First-principles data

r2SCAN meta-GGA gives La-123 (La-123) a volume of 13.8 Å³ per atom.

r2SCAN meta-GGA gives Ho3SiS2 (space group Immm) a volume of 22.0 Å³ per atom.